Calculated properties

[HSE12s] rhombohedral perovskite LaAlO3: calculated E_g^dir = 5.628 eV, median energy of optical transitions = 10.98 eV [observed: band gap 5.6 eV (perovskite)]
[HSE06] SrLa2HfO6 in R-3: calculated E_g^dir = 5.787 eV
[HSE06] SrCa4Bi2O2 in Pmm2: calculated E_g^dir = 1.193 eV
[evGW0@r2SCAN] Na3Ba3As2Bi in P-62m, at 3 GPa: calculated E_g^dir = 1.514 eV
[HSE03] In2Al2PAs3 in Cmm2: calculated E_g^dir = 1.536 eV
[PBEsol+D3(BJ)] Be2Br3I in Cm: calculated E_g^dir = 4.555 eV
[GW (G0W0@LDA)] rock-salt NaF in Fm-3m, +0.8% biaxial strain in the (001) plane: calculated E_g^dir = 11.01 eV [observed: unstrained NaF (Fm-3m): band gap 11.5 eV (approximate value)]
[evGW0@r2SCAN] SnS2O8 in C2/m, at 3 GPa: calculated E_g^dir = 6.303 eV